Simulation summary

We ran r2SCAN+U on BaLuCo4O7 [Pna21] and found that its stiffness coefficient c44 is 36.4 GPa, its stiffness coefficient c55 is 41.4 GPa and its stiffness coefficient c66 is 46.2 GPa. When In5 Ru2 Y4 [P2/m, monoclinic] is calculated with DFT-r2SCAN, the stiffness coefficient c44 is 36.8 GPa, the stiffness coefficient c55 is 32.8 GPa, the stiffness coefficient c66 is 35.9 GPa, the stiffness coefficient c15 is -10.5 GPa, the stiffness coefficient c25 is -1.2 GPa and the stiffness coefficient c35 is 4.5 GPa. When Co1 Cu1 Se4 [P21/c, monoclinic] is calculated with DFT-r2SCAN, the stiffness coefficient c46 is 3.1 GPa. When Cu2 La4 Pd5 [P2/m, monoclinic] is calculated with DFT-r2SCAN, the stiffness coefficient c46 is 1.5 GPa. When Fe1 Mo2 Na1 O8 [C2/c, monoclinic] is calculated with r2SCAN+U, the stiffness coefficient c11 is 120 GPa, the stiffness coefficient c12 is 36.5 GPa, the stiffness coefficient c13 is 27.1 GPa, the stiffness coefficient c22 is 59.3 GPa, the stiffness coefficient c23 is 22.7 GPa and the stiffness coefficient c33 is 47.6 GPa. We ran r2SCAN+rVV10 on Nb1 Te4 Ti1 [P2/m, monoclinic] and found that its stiffness coefficient c46 is 6.2 GPa. When La3 Sb1 Te2 [C2/c, monoclinic] is calculated with r2SCAN+rVV10, the stiffness coefficient c46 is 24.7 GPa. When Pd2CuGa [Fm-3m] is calculated with DFT-r2SCAN (remark: elastically unstable), the stiffness coefficient c11 is 153 GPa, the stiffness coefficient c12 is 185 GPa and the stiffness coefficient c44 is 85.7 GPa. When Hf1 In2 Mn1 O6 [R3, rhombohedral] is calculated with r2SCAN+U, the stiffness coefficient c11 is 285 GPa, the stiffness coefficient c12 is 154 GPa, the stiffness coefficient c13 is 113 GPa, the stiffness coefficient c33 is 221 GPa, the stiffness coefficient c44 is 57.3 GPa and the stiffness coefficient c14 is 12.0 GPa. We ran DFT-r2SCAN on Mn2Au [I4/mmm] and found that its stiffness coefficient c11 is 137 GPa, its stiffness coefficient c12 is 112 GPa, its stiffness coefficient c13 is 75.1 GPa, its stiffness coefficient c33 is 217 GPa, its stiffness coefficient c44 is 83.9 GPa and its stiffness coefficient c66 is 111 GPa. We ran DFT-r2SCAN on Co3 Mn1 Zn1 [Cmcm, orthorhombic] and found that its stiffness coefficient c44 is 140 GPa, its stiffness coefficient c55 is 47.0 GPa and its stiffness coefficient c66 is 137 GPa. We ran r2SCAN+U on Ca2 Co1 O6 Sb1 [P21/c, monoclinic] and found that its stiffness coefficient c11 is 266 GPa, its stiffness coefficient c12 is 124 GPa, its stiffness coefficient c13 is 108 GPa, its stiffness coefficient c22 is 276 GPa, its stiffness coefficient c23 is 112 GPa and its stiffness coefficient c33 is 255 GPa. We ran r2SCAN+rVV10 on Ba8Pt3Ag [R-3m] and found that its stiffness coefficient c11 is 31.7 GPa, its stiffness coefficient c12 is 12.4 GPa, its stiffness coefficient c13 is 9.5 GPa, its stiffness coefficient c33 is 14.4 GPa, its stiffness coefficient c44 is 4.6 GPa and its stiffness coefficient c14 is 1.4 GPa. We ran DFT-r2SCAN on Al1 Ba5 [P4/mmm, tetragonal] and found that its stiffness coefficient c11 is 21.8 GPa, its stiffness coefficient c12 is 6.2 GPa, its stiffness coefficient c13 is 6.0 GPa, its stiffness coefficient c33 is 21.0 GPa, its stiffness coefficient c44 is 7.7 GPa and its stiffness coefficient c66 is 6.2 GPa. We ran DFT-r2SCAN on Au2 In6 Pt1 [Immm, orthorhombic] and found that its stiffness coefficient c11 is 124 GPa, its stiffness coefficient c12 is 68.7 GPa, its stiffness coefficient c13 is 61.8 GPa, its stiffness coefficient c22 is 116 GPa, its stiffness coefficient c23 is 69.2 GPa and its stiffness coefficient c33 is 123 GPa. When Ba1 Pd6 Sn4 [P-6m2, hexagonal] is calculated with DFT-r2SCAN, the stiffness coefficient c11 is 143 GPa, the stiffness coefficient c12 is 107 GPa, the stiffness coefficient c13 is 85.5 GPa, the stiffness coefficient c33 is 138 GPa and the stiffness coefficient c44 is 28.0 GPa. When B6 Br1 Na3 O10 [Pnma, orthorhombic] is calculated with DFT-r2SCAN, the stiffness coefficient c11 is 135 GPa, the stiffness coefficient c12 is 14.2 GPa, the stiffness coefficient c13 is 11.2 GPa, the stiffness coefficient c22 is 119 GPa, the stiffness coefficient c23 is 46.5 GPa and the stiffness coefficient c33 is 52.5 GPa. We ran DFT-r2SCAN on Ga9 Sc2 Ti1 [P4/mmm, tetragonal] and found that its stiffness coefficient c11 is 153 GPa, its stiffness coefficient c12 is 58.0 GPa, its stiffness coefficient c13 is 55.7 GPa, its stiffness coefficient c33 is 154 GPa, its stiffness coefficient c44 is 29.0 GPa and its stiffness coefficient c66 is 26.8 GPa. We ran r2SCAN+rVV10 on C5H16CdCl2O9P2 [P-1, triclinic] and found that its stiffness coefficient c45 is 0.0 GPa, its stiffness coefficient c46 is 0.4 GPa and its stiffness coefficient c56 is -0.7 GPa. When Ag1 Au1 Zr1 [Imm2, orthorhombic] is calculated with DFT-r2SCAN, the stiffness coefficient c44 is 69.8 GPa, the stiffness coefficient c55 is 46.4 GPa and the stiffness coefficient c66 is 90.5 GPa. When monoclinic Tb2O3 is calculated with DFT-r2SCAN, the stiffness coefficient c44 is 40.5 GPa, the stiffness coefficient c55 is 76.3 GPa, the stiffness coefficient c66 is 97.8 GPa, the stiffness coefficient c15 is 20.1 GPa, the stiffness coefficient c25 is 19.1 GPa and the stiffness coefficient c35 is -4.5 GPa. When La1 Ni1 Zn1 [P-62m, hexagonal] is calculated with DFT-r2SCAN, the stiffness coefficient c11 is 90.6 GPa, the stiffness coefficient c12 is 57.9 GPa, the stiffness coefficient c13 is 65.3 GPa, the stiffness coefficient c33 is 118 GPa and the stiffness coefficient c44 is 35.8 GPa. We ran DFT-r2SCAN on Ir3 Zn8 [C2/m, monoclinic] and found that its stiffness coefficient c11 is 212 GPa, its stiffness coefficient c12 is 135 GPa, its stiffness coefficient c13 is 105 GPa, its stiffness coefficient c22 is 214 GPa, its stiffness coefficient c23 is 154 GPa and its stiffness coefficient c33 is 215 GPa. We ran r2SCAN+U on Co3 Na3 Ni1 O8 [R-3m, rhombohedral] and found that its stiffness coefficient c11 is 351 GPa, its stiffness coefficient c12 is 85.4 GPa, its stiffness coefficient c13 is 57.3 GPa, its stiffness coefficient c33 is 192 GPa, its stiffness coefficient c44 is 58.0 GPa and its stiffness coefficient c14 is -19.0 GPa.